With r2SCAN+rVV10, we obtain for the band of the symmetric Mo-Cl stretch of Cl bonded to Mo (one mode per cell) at the reacting site before the step O-MoCl4* + AlMe3 → O-MoMeCl3* + AlMe2Cl (earlier: MoCl5 binds at O-H and loses Cl as HCl) on hydroxylated (101) face of α-cristobalite SiO$_{2}$ with 4.9 OH nm⁻² present as single silanols (in-plane cell area of 1.6 nm²) (remark: not checked against measurements) an IR intensity per cell with the field normal to the surface of 20 km/mol.